- Ru₃LaBa₄O₁₂ [C2/m, no. 12], substitutional Fe impurity at the Ru site (Fe_Ru) (site 1 of 2), 1 out of 6: r²SCAN (remark: doubtful) density of states within about 0.4 eV of the Fermi level 0.225 states/eV per atom, spin polarisation near the Fermi level -48.98 %, net spin moment of the cell 11.95 μB, largest spin moment on one atom 1.621 μB
- Cu₂Rh₃CoMo₂ [C222, no. 21]: PBEsol (remark: doubtful: it relaxed to a cell whose proportions differ from the given one's by over 8%) longitudinal speed of sound in a polycrystal 6.122 km/s, transverse speed of sound in a polycrystal 3.133 km/s, elastic Debye temperature 444.7 K
- ScGeTaO₆ [P4₂nm, no. 102], substitutional Hf impurity at the Sc site (Hf_Sc), 1 out of 4: PBEsol substitution energy 0.7 eV
- Al6PAsSb4 [P1], neutral P interstitial, 48-atom cell, from the pure elements: PET-OMat-S (machine-learned potential) defect formation energy 1.7 eV
- ordered InP₀.₇₅As₀.₂₅ [P3m1, no. 156], (112̄0)-oriented surface, 10.5 Å thick layer: PBEsol ionization energy 5.2 eV
- Hg₃SnS₄ [I4̄2m, no. 121], substitutional In impurity at the Sn site (In_Sn), 1 out of 4: r2SCAN+SOC substitution energy -0.8 eV
- Mg3La3Ir2Au [P-62m]: HISS density of states within about 0.2 eV of the Fermi level 0.557 states/eV per atom
- VMgI₄ [P2/m, no. 10], two-dimensional structure, 2-layer stack: PBEsol+DMFT calculated band gap 2.3 eV
- Mo₂W₃Ta₂ [C2/m, no. 12], neutral W vacancy defect (Vac_W) (next to 2 Mo, 4 Ta and 2 W), 28-atom host supercell: PBEsol density of states within about 0.4 eV of the Fermi level 0.596 states/eV per atom
- ordered Ba₁.₅Sr₁.₅LaIn₄ [I4/mmm, no. 139]: HSEsol volume 34 Å³/atom
- W₄VTa [P4/mmm, no. 123]: BEEF-vdW density of states within about 0.2 eV of the Fermi level 0.430 states/eV per atom
- Y₂Mg₃ [P4/mmm, no. 123], (110)-oriented surface, 5.3 Å thick layer: PBEsol work function 3.5 eV
- CdNaSbS₃ [C2/c, no. 15]: HSE06 calculated widest gap near the Fermi level 2.457 eV, calculated gap between filled and empty levels 2.457 eV
- Pb₃SnAu₂Sr₃ [Cm, no. 8]: r²SCAN longitudinal speed of sound in a polycrystal 2.764 km/s, transverse speed of sound in a polycrystal 1.458 km/s, elastic Debye temperature 155.6 K
- Cd₆SSe₃Te₂ [Cm, no. 8], neutral Te vacancy defect (Vac_Te) (site 2 of 2), 24-atom host supercell, chemical potentials taken from the elemental phases: PET-MAD-S 1.6 (machine-learned potential) defect formation energy 2.7 eV
- Co₅Fe₃ [P3m1, no. 156]: MEAM (force field) (remark: without LO-TO splitting) top optical phonon 293 cm-1